First-principles data

ωB97M-V//ωB97X-D3(BJ) run on the gas-phase dissociation SiMe(NMe2)3⁺ → Si(NMe2)3 + CH3⁺ (remark: not checked against measurements) finished: energy change on dissociation at 0 K = 6.49 eV
ωB97M-V//ωB97X-D3(BJ) run on rearranged RuH2(CO)3⁺ → RuH(CO)3 + H⁺ (gas phase) (remark: not checked against measurements) finished: energy change on dissociation at 0 K = 8.66 eV
ωB97M-V//ωB97X-D3(BJ) run on the gas-phase dissociation WCl2(NH2)⁻ → WCl(NH2)⁻ + Cl (remark: not checked against measurements; a ground state's spin is unsure) finished: energy change on dissociation at 0 K = 4.29 eV
ωB97M-V//ωB97X-D3(BJ) run on gas-phase dissociation SnMe3F⁻ → SnMe2F + CH3⁻ (remark: not checked against measurements; the ion is at best metastable; a dipole-bound anion wouldn't show in this basis) finished: energy change on dissociation at 0 K = 2.71 eV
ωB97M-V//ωB97X-D3(BJ) run on reaction Zr(OH)2⁺(g) → Zr(OH)⁺(g) + OH(g) (remark: not checked against measurements) finished: energy change on dissociation at 0 K = 5.48 eV
ωB97M-V//ωB97X-D3(BJ) run on the gas-phase dissociation SnEtCl2⁻ → SnEtCl⁻ + Cl (remark: not checked against measurements) finished: energy change on dissociation at 0 K = 4.47 eV
ωB97M-V//ωB97X-D3(BJ) run on reaction SnCl(OH)3⁺(g) → SnCl(OH)2⁺(g) + OH(g) (remark: not checked against measurements) finished: energy change on dissociation at 0 K = 1.22 eV
ωB97M-V//ωB97X-D3(BJ) run on the gas-phase dissociation GeMeBr2⁻ → GeMeBr + Br⁻ (remark: not checked against measurements) finished: energy change on dissociation at 0 K = 1.73 eV
ωB97M-V//ωB97X-D3(BJ) run on the gas-phase dissociation ReF6⁺ → ReF5 + F⁺ (remark: not checked against measurements) finished: energy change on dissociation at 0 K = 10.03 eV
ωB97M-V//ωB97X-D3(BJ) run on gas-phase reaction Pt(PF3)4⁻ → Pt(PF3)3 + PF3⁻ (remark: not checked against measurements) finished: energy change on dissociation at 0 K = 2.22 eV
ωB97M-V//ωB97X-D3(BJ) run on gas-phase reaction HfF4(PH3)⁻ → HfF3(PH3) + F⁻ (remark: not checked against measurements) finished: energy change on dissociation at 0 K = 3.82 eV
ωB97M-V//ωB97X-D3(BJ) run on gas-phase dissociation SnH2(vinyl)⁻ → SnH2 + C2H3⁻ (remark: not checked against measurements) finished: energy change on dissociation at 0 K = 3.23 eV
ωB97M-V//ωB97X-D3(BJ) run on gas-phase release of a singly charged fluorine cation from WF2Cl3⁺ to form WFCl3 (remark: not checked against measurements) finished: energy change on dissociation at 0 K = 13.13 eV
ωB97M-V//ωB97X-D3(BJ) run on the gas-phase dissociation CHF2CN⁺ → CHFCN + F⁺, parent molecule: difluoroacetonitrile (remark: not checked against measurements) finished: energy change on dissociation at 0 K = 8.97 eV
ωB97M-V//ωB97X-D3(BJ) run on gas-phase dissociation Hacnac⁻ → CH3NHC(CH3)CHCO⁻ + CH3, parent molecule: 4-methylamino-3-penten-2-one (remark: not checked against measurements; a ground state's spin is unsure; more diffuse functions might bind the anion more; the ion is at best metastable; a dipole-bound anion wouldn't show in this basis) finished: energy change on dissociation at 0 K = 3.17 eV
ωB97M-V//ωB97X-D3(BJ) run on gas-phase dissociation MoOCl(OiPr)⁻ → MoCl(OiPr) + O⁻ (remark: not checked against measurements) finished: energy change on dissociation at 0 K = 6.75 eV
ωB97M-V//ωB97X-D3(BJ) run on gas-phase dissociation InH(OEt)⁻ → InH + OEt⁻ (remark: not checked against measurements) finished: energy change on dissociation at 0 K = 2.08 eV
ωB97M-V//ωB97X-D3(BJ) run on the gas-phase dissociation Al(SiCl3)Cl2⁺ (rearranged) → Al(SiCl3)Cl⁺ + Cl (remark: not checked against measurements) finished: energy change on dissociation at 0 K = 2.90 eV
ωB97M-V//ωB97X-D3(BJ) run on gas-phase dissociation Al(iPr)⁺ → Al + iPr⁺ (remark: not checked against measurements) finished: energy change on dissociation at 0 K = 2.71 eV
ωB97M-V//ωB97X-D3(BJ) run on gas-phase dissociation BH(AsH3)⁺ (rearranged) → BH + AsH3⁺ (remark: not checked against measurements) finished: energy change on dissociation at 0 K = 3.79 eV
ωB97M-V//ωB97X-D3(BJ) run on gas-phase reaction Te(SH)2⁻ → Te(SH) + SH⁻ (remark: not checked against measurements) finished: energy change on dissociation at 0 K = 1.26 eV
ωB97M-V//ωB97X-D3(BJ) run on the gas-phase dissociation MoHF3⁻ → MoHF2⁻ + F (remark: not checked against measurements) finished: energy change on dissociation at 0 K = 5.34 eV
ωB97M-V//ωB97X-D3(BJ) run on gas-phase reaction PFBr2⁻ → PFBr + Br⁻ (remark: not checked against measurements) finished: energy change on dissociation at 0 K = 0.94 eV
ωB97M-V//ωB97X-D3(BJ) run on the gas-phase dissociation TiCpBr2⁺ → TiCpBr⁺ + Br (remark: not checked against measurements) finished: energy change on dissociation at 0 K = 2.59 eV
ωB97M-V//ωB97X-D3(BJ) run on gas-phase dissociation TiCl(OMe)⁻ → TiCl⁻ + OCH3 (remark: not checked against measurements) finished: energy change on dissociation at 0 K = 4.53 eV
ωB97M-V//ωB97X-D3(BJ) run on the gas-phase dissociation HfEtCl⁺ (rearranged) → HfCl + C2H5⁺ (remark: not checked against measurements) finished: energy change on dissociation at 0 K = 4.23 eV
ωB97M-V//ωB97X-D3(BJ) run on gas-phase dissociation Sn(iPr)(NMe2)⁺ → Sn(NMe2) + iPr⁺ (remark: not checked against measurements) finished: energy change on dissociation at 0 K = 2.06 eV
ωB97M-V//ωB97X-D3(BJ) run on gas-phase release of a singly charged hydrogen cation from V(O)H⁺ to form VO (remark: not checked against measurements) finished: energy change on dissociation at 0 K = 7.82 eV
ωB97M-V//ωB97X-D3(BJ) run on the gas-phase dissociation MoCl3(OMe)⁺ → MoCl2(OMe)⁺ + Cl (remark: not checked against measurements) finished: energy change on dissociation at 0 K = 3.18 eV
ωB97M-V//ωB97X-D3(BJ) run on gas-phase dissociation MoCl(OMe)⁻ → Mo(OMe) + Cl⁻ (remark: not checked against measurements) finished: energy change on dissociation at 0 K = 2.17 eV
ωB97M-V//ωB97X-D3(BJ) run on gas-phase release of a singly charged chlorine cation from SeCl(SH)⁺ to form Se(SH) (remark: not checked against measurements) finished: energy change on dissociation at 0 K = 6.43 eV
ωB97M-V//ωB97X-D3(BJ) run on gas-phase release of a singly charged chlorine cation from BCl2(NH2)⁺ to form BCl(NH2) (remark: not checked against measurements) finished: energy change on dissociation at 0 K = 7.67 eV